r²SCAN+rVV10 gives Ag₂SnTe₂S (Cmc2₁) a total magnetic moment per atom of 0.00 Bohr magnetons per atom. r²SCAN+U predicts that Fe2W2O9 (Cmc21) has a spin-spiral energy gain over the lowest collinear state of 14.0 meV per magnetic atom and a canting angle from collinear alignment of the spin spiral's closest spins that rotate relative to each other of 65 deg. r²SCAN gives Cr₃CAs (Cmcm) a largest site-resolved magnetic moment of 2.53 μB, a saturation magnetization of 0.55 T, an absolute DOS spin polarization at E_F of 79 % and a FM stabilisation energy against the most favourable competing order of -149 meV per magnetic atom. HSEsol predicts that CsBPO₄F (P3) has a calculated electronic band gap of 7.58 eV. r²SCAN gives Sc₄MgSi₂ (Ibam) (remark: the magnetic order is undecided) a largest site-resolved magnetic moment of 0.18 μB, a saturation magnetization of 0.00 T, an absolute DOS spin polarization at E_F of 0.00 % and a FM stabilisation energy against the most favourable competing order of -1 meV per magnetic atom. r²SCAN+U gives VO₂ (vanadium(IV) oxide) (Pca2₁) a largest site-resolved magnetic moment of 0.84 μB and a saturation magnetization of 0.40 T. r²SCAN predicts that Au₃Ga (I4̄) (ISPIN = 1) has a formation energy of -0.08 eV atom⁻¹. r²SCAN predicts that Au4ZrO4 (Immm) has a density ρ of 10.91 g cm⁻³, an E_compound − E_competing phases of 200 meV/atom and an energy of cohesion of 4.52 eV atom⁻¹. r²SCAN+rVV10 gives Bi2PdHfO6 (Ima2) a total magnetic moment per atom of 0.00 Bohr magnetons per atom. r²SCAN predicts that Pt2InGe (Pmn21) has a volume per atom of 17.8 A^3/atom. r²SCAN predicts that LuSc₃O₆ (I2₁2₁2₁) has a density ρ of 5.44 g cm⁻³, an E_compound − E_competing phases of 11 meV/atom and an energy of cohesion of 7.19 eV atom⁻¹. r²SCAN gives Mo₃N₄ (Pmma) a volume per atom of 10.9 A^3/atom. Experiment gives BiAlO3 (perovskite, R3c) a density of 8.201 g/cm³ (from unit-cell volume). r²SCAN predicts that BiAlO₃ (P2₁2₁2₁) (ISPIN = 1) has a density ρ of 6.39 g cm⁻³ and an energy of cohesion of 5.13 eV atom⁻¹. r²SCAN gives Mg₃NbO₅ (P1) a formation energy of -2.90 eV atom⁻¹. r²SCAN+rVV10 predicts that CuC (P3̄m1) has a volume per atom of 8.5 A^3/atom. diffusion Monte Carlo on cohesion (with LDA's fixed nodes, against r²SCAN) predicts that NaAsN₂ (I4̄2d) has a cohesive energy correction ΔE_coh from diffusion quantum Monte Carlo of 0.10 eV atom⁻¹. r²SCAN+U predicts that CoRh₃O₆ (I4₁/amd) has a calculated electronic band gap of 0.00 eV. r²SCAN+rVV10 gives NiAgZnBi₂ (Cm) a volume per atom of 20.8 A^3/atom. r²SCAN gives Ru3Ge2 (P21/m) a total magnetic moment per atom of 0.00 Bohr magnetons per atom. PET-OMat, harmonic, on a structure that the potential relaxed and DFT didn't gives Gd₃TiO₆ (R3̄) a lowest Γ-point optical phonon frequency from a machine-learned potential (negative if imaginary) of 79 cm-1, an ω_max(Γ) (MLIP, no LO-TO splitting) of 545 cm-1, a lowest phonon frequency at cell-doubling wavevectors from a machine-learning potential (negative if imaginary) of 55 cm-1, a frequency of the most unstable phonon mode with a machine-learned interatomic potential (negative, or 0 if all modes are stable) of 0 cm-1, a phonon ω_max (MLIP) of 545 cm-1 and a first moment of the normalised phonon DOS from a machine-learned potential of 275 cm-1. PBEsol predicts that LuVGe (I4/mmm) has a density ρ of 9.29 g cm⁻³ and an electronic density of states at the Fermi level N(E_F) of 1.03 per eV per atom. r²SCAN predicts that BaCr2SnS5 (P-1) has a calculated electronic band gap of 1.77 eV. r²SCAN gives the (31̄2̄1) BaV₁₃O₁₈ surface (R3̄) a surface energy σ of 1.57 J/m². r²SCAN gives Nb₂Cu₂B (R3̄m) a formation energy of -0.04 eV atom⁻¹. r²SCAN gives the (111) MnFe₆Si surface (Cmmm) a surface energy σ of 2.42 J/m². the RPA on two polymorphs gives ZrO₂ (zirconium oxide) (Pca2₁) a random phase approximation correction to the energy above the starting structure of 0.0 meV/atom and a RPA relative energy (starting structure as zero) of 0.0 meV/atom. r²SCAN+U gives Ni₂FeOsO₆ (R3) a formation energy of -1.34 eV atom⁻¹. r²SCAN predicts that ZnGa₂S₄ (zinc gallium sulfide) (P4̄2m) (remark: without LO-TO splitting) has a maximum zone-center phonon frequency (no LO-TO splitting) of 354 cm-1. r²SCAN+rVV10 predicts that Ba₂GeO₃ (P2₁/c) has a volume per atom of 18.9 A^3/atom. r²SCAN+U+rVV10 gives Ba₄YZnRuMoO₁₂ (Pmmn) a largest site-resolved magnetic moment of 1.55 μB, a saturation magnetization of 0.00 T and a FM stabilisation energy against the most favourable competing order of -26 meV per magnetic atom. r²SCAN+rVV10 predicts that the (011̄2) Sr₂AgHgSnSb surface (P3m1) has a surface energy σ of 0.77 J/m². r²SCAN gives YPdSbO₅ (P2₁/c) (ISPIN = 1) a formation energy of -2.02 eV atom⁻¹.